Calculated properties

[LAK on r²SCAN geometries] amorphous In-Ga oxide (In:Ga = 1:5), O atom (bonded to 3 Ga; 3.81 Å from the defect) at an O vacancy holding two H (charge +2; as one H on metal and a hydroxyl; the missing O was bonded to 1 In and 2 Ga; nearest metals Ga at 1.8 Å, Ga at 1.9 Å, In at 2.3 Å, Ga at 3.1 Å and Ga at 3.3 Å) (remark: such values missed their lab check; a learned potential made the glass): ¹⁷O quadrupolar coupling constant C_Q = 5.58 MHz
[optB88-vdW//rev-vdW-DF2] Langmuir–Hinshelwood step RhCl(PF3)2* + B* → Rh(PF3)2* + BCl* on the (111) surface of Rh precovered with 23.5 B per nm², periodic surface cell of 1.57 square nanometres (remark: the same calculation in rev-vdW-DF2 missed its lab check on clean surfaces' barriers; the layer has a lower arrangement that the search missed; the barrier may be far too high, as the path may not begin at the reactant's lowest pose; the surface itself rearranges; the layer rearranges into a higher form than its reference, and a lower one may exist; the search may have missed a lower arrangement of the layer; the clean surface's value is doubtful; the clean surface's cell may differ in width): ΔETS relative to the clean surface (gas-phase reference for both) = 0.06 eV
[r²SCAN+rVV10] polar orthorhombic (Pca21) HfO2 with Gd on 12.5% of the cation sites and compensating vacancies on 3.12% of the O sites, (111) film at -2% biaxial strain, one quasi-random Hf28Gd4O62 cell, uniform polarization reversal with oxygen crossing the cation planes, through Pbcm (remark: not checked against measurements): ferroelectric switching energy barrier = 179.8 meV per formula unit, energy of the polarization-reversed state with respect to the starting state, for a fixed dopant arrangement = 28.6 meV per formula unit, spontaneous polarization Ps (half the switched charge along c) = 71.6 μC/cm², spontaneous polarization Ps perpendicular to the film plane = 42.6 μC/cm²
[r²SCAN ΔSCF on r²SCAN+rVV10 geometries] bare Mo(110) surface, surface Mo atom (bonded to 10 Mo, and to C of the adsorbate; level with the adsorbate-free surface's top heavy atom; one of 3 alike) beside intact adsorbed CoCp2, coverage 0.89 × 10¹⁴ cm⁻² (remark: its lab check passed, but had no case like this; partly dissociated, with a bond stretched by over 18%): Mo 3d5/2 core-level binding energy relative to EF (calibrated against one experimental peak) = 227.72 eV, Mo 3d5/2 CLS relative to the substrate component = -0.18 eV, Mo 3d5/2 core-level shift excluding final-state screening, relative to the same line of the substrate = -0.10 eV, Mo 3d5/2 XPS shift due to final-state effects, measured from the substrate's own peak = -0.08 eV
[ωB97X-D3(BJ)] the product complex of the gas-phase ligand exchange Sc(MeCp)3 + Al(CH3)3 → Sc(MeCp)2(CH3) + Al(MeCp)(CH3)2, singlet: entropy difference ΔS vs. free reactants (298 K, 1 bar) = -215.5 J/(mol K), length of the additional Sc-Al bond between the two reactants = 2.85 Å, Sc–Al Mayer BO (additional inter-reactant bond) = 0.18, length of the additional Sc-C bond between the two reactants = 2.43 Å, Sc–C Mayer BO (additional inter-reactant bond) = 0.53, length of the additional Sc-H bond between the two reactants = 2.25 Å
[binary-encounter-Bethe (BEB) theory on G0W0 levels//ωB97X-D3(BJ)] gaseous Mn(OH)(CO)3, name: tricarbonyl(hydroxo)manganese (remark: not checked against measurements): total electron-impact ionization cross section at 70 eV = 14.5 Å², total electron-impact ionization cross section at 100 eV = 15.0 Å², total electron-impact ionization cross section at 200 eV = 13.1 Å², total electron-impact ionization cross section at 500 eV = 8.39 Å², total electron-impact ionization cross section at 1000 eV = 5.27 Å²
[PBEsol ΔSCF on r²SCAN+rVV10 geometries] bare Ru(0001), Si atom (in C3H9Si; bonded to 3 C, and to 3 Ru of the surface) of the adsorbed product of the step SiMe3(NMe2) → SiMe3* + NMe2*, coverage 0.99 per nm² (remark: not checked against measurements; the product may have lower forms): core-level Si 2p3/2 binding-energy shift (relative to Si bonded to N and 3 C in gaseous SiMe3(NMe2), after adding the adsorbate-free surface's work function) = -0.89 eV
[DFT-HSE06] ferroelectric SrBi2Ta2O9, substitutional Ir impurity at the Bi site: nearest-neighbour Ir–O distance, charge state -2 = 2.03 Å, Ir dopant offset from the lattice site at q = -2 = 1.11 Å